Computed values

| Crystal | System | Functional | Remark | ¹⁷O NMR quadrupolar coupling parameter C_Q [MHz] | Quadrupolar asymmetry |
|---|---|---|---|---|---|
| amorphous InGaZnO4 with a low mass density of 5.24 g cm⁻³ | O atom (bonded to 1 In, 1 Ga and 2 Zn; 2.54 Å from the defect) at an O vacancy holding two H (charge +2; as one H on metal and a hydroxyl; the missing O was bonded to 2 Ga and 1 Zn; nearest metals Ga at 1.8 Å, Zn at 2.0 Å, Ga at 2.7 Å, Zn at 3.1 Å and Zn at 3.6 Å) | r²SCAN | such values missed their lab check; a learned potential made the glass | 1.11 | 0.60 |